Within DFT-r2SCAN, Cd₂Se₇Zn₅ (R3m) is found to have an electron effective mass of 0.11 m0. Ca₄S₅Zn (R3̄m) (with the lattice vectors of Ca₄ZnSe₅) was studied in DFT-r2SCAN, where its electron effective mass equals 0.43 m0. Within vdW-DF2, CsSe₃ (P1̄) is found to have an electron effective mass of 1.10 m0. RbLiHfF6 (P312) was studied in DFT-PBEsol, where its electron effective mass equals 0.61 m0. O₆ScSn₂Ta (Fm3̄m) was studied in DFT-r2SCAN, where its electron effective mass equals 0.27 m0. GaInLi₂Se₂Te₂ (Aem2) was studied in DFT-PBEsol, where its electron effective mass equals 0.20 m0. Al₄As₃Sb (P4̄m2) was studied in MS1 (remark: doubtful), where its electron effective mass equals 0.26 m0. Within DFT-r2SCAN, AsGa₃In₂P₄ (R3m) is found to have an electron effective mass of 0.12 m0. CaPS₃ (R3̄) was studied in PBEsol+D3(BJ), where its electron effective mass equals 0.95 m0. Within DFT-r2SCAN, wolframite-type GaTaO4 (P2/c) is found to have an electron effective mass of 0.93 m0. Experimentally, SiO2 (amorphous) has an electron mass of 0.5 m_e (film, tunnelling effective mass, thermally grown thin oxide, Fowler-Nordheim tunnelling). coesite (silica) (C2/c) ((100) plane strained biaxially by +2%) was studied in DFT-PBEsol, where its electron effective mass equals 0.47 m0. Within DFT-PBEsol, Na₂SnTe₄Zn (I4̄) (remark: doubtful: it relaxed to a cell whose proportions differ from the given one's by over 8%) is found to have an electron effective mass of 0.21 m0. Li2BaNb2O7 (I4/mmm) was studied in DFT-PBEsol, where its electron effective mass equals 0.41 m0. Within r²SCAN+D3(BJ), C₄H₉NO₂Se (P1̄) (under an applied pressure of 1.5 GPa) is found to have an electron effective mass of 1.79 m0. Within DFT-r2SCAN, BeCN2 (I-42d) is found to have an electron effective mass of 0.90 m0. TaNbO5 (Pm) (+0.8% biaxial strain in the (001) plane) was studied in DFT-PBEsol (remark: doubtful), where its electron effective mass equals 0.44 m0. Within TASK, O₆SiSnZn₂ (R3) (with the lattice vectors of Zn₂SnGeO₆) is found to have an electron effective mass of 0.29 m0. Within DFT-HSE06, CdPb₄Se₅ (I4/mmm) is found to have an electron effective mass of 0.21 m0. Within rev-vdW-DF2, S₂SnSr (Amm2) (remark: doubtful: the gap is so narrow that the bands may be inverted) is found to have an electron effective mass of 0.15 m0. CdK₂SiTe₄ (Fmm2) ((010) plane strained biaxially by +1.5%) was studied in DFT-PBEsol, where its electron effective mass equals 0.47 m0. B₄BiP₃ (I4̄2m) was studied in DFT-PBEsol, where its electron effective mass equals 0.21 m0. Within DFT-PBEsol, AlInLa₂O₆ (R3̄) is found to have an electron effective mass of 0.69 m0. Within DFT-r2SCAN, ilmenite-type zinc metastannate is found to have an electron effective mass of 0.22 m0. Within HSE06+D3, As₂OS₂ (C2/m) is found to have an electron effective mass of 0.47 m0.